Computed values

Compound & System & Functional & Remark & Result \\
\hline
amorphous SiO2 with 4.1 OH groups per square nanometer & reaction O-H* + O-SiPh(OMe)2* → (O)2SiPh(OMe)* + MeOH (later ligand exchange; following O-H* + SiPh(OMe)3 → O-SiPh(OMe)2* + MeOH; the grafted Si is bonded to one O of the surface), A = 1.45 nm² per surface cell & transition-state theory on RPBE//r2SCAN+rVV10 & r2SCAN+rVV10 missed its lab check on barriers; a lower path may exist; may be largely strain; one patch of a glass that a learned potential made & decadic logarithm of the kinetic constant for passing over the barrier, k in s⁻¹, at 100 °C -11.3; decadic logarithm of the kinetic constant for passing over the barrier, k in s⁻¹, at 200 °C -6.4; decadic logarithm of the kinetic constant for passing over the barrier, k in s⁻¹, at 300 °C -3.1; decadic logarithm of the kinetic constant for passing over the barrier, k in s⁻¹, at 400 °C -0.9 \\
β-Si3N4(0001) with a mixed termination of 6.0 NH2 nm⁻² and 6.0 NH nm⁻² & etch step (*N)2(*NH)HfF + HF(g) + H2O(g) → (*N)2HfF2···*NH2 + H2O(g) (HF adding across the Hf-N back bond (to *NH), with H2O as the proton's relay; Hf in place of the reacting Si atom; the site also has a dative bond to *NH), simulation cell of 1.50 nm² & transition-state theory on HSE06-D3(BJ)//r2SCAN+rVV10 with a ωB97M-V cluster correction & r2SCAN+rVV10 missed its lab check on barriers & base-10 logarithm of the first-order rate constant in s⁻¹ for reaction of the adsorbed reactant at 25 °C 5.2; base-10 logarithm of the first-order rate constant in s⁻¹ for reaction of the adsorbed reactant at 250 °C 8.7; base-10 logarithm of the first-order rate constant in s⁻¹ for reaction of the adsorbed reactant at 600 °C 10.5 \\
2×1-reconstructed clean Si(001) surface at −3.0% biaxial in-plane strain & reaction Sb (second layer) + Si (top layer) → Sb (top layer) + Si (second layer) (direct exchange between the top two layers; the two bonded atoms swap places directly, with no adatom or vacancy to help), A = 2.22 nm² per surface cell & transition-state theory on r2SCAN+rVV10 & not checked against measurements & decadic logarithm of the kinetic constant for passing over the barrier, k in s⁻¹, at 400 °C 9.3; decadic logarithm of the kinetic constant for passing over the barrier, k in s⁻¹, at 600 °C 10.2; decadic logarithm of the kinetic constant for passing over the barrier, k in s⁻¹, at 800 °C 10.7; decadic logarithm of the kinetic constant for passing over the barrier, k in s⁻¹, at 1000 °C 11.1 \\
otherwise H-saturated Si(001)(2×1) & reaction Si3H8(g) → Si2H5* + SiH3* (dissociative adsorption; Si2H5 goes to the Si atom and SiH3 to the Ge atom) at neighbouring atoms of two dimers in one row (bare Si and bare Ge), A = 2.36 nm² per surface cell & transition-state theory on r2SCAN+rVV10 & this method missed its lab check on barriers; a lower path may exist & log₁₀ of the first-order rate constant for reaction from the adsorbed state, in s⁻¹, at 800 °C 10.6; log₁₀ of the first-order rate constant for reaction from the adsorbed state, in s⁻¹, at 1000 °C 10.8 \\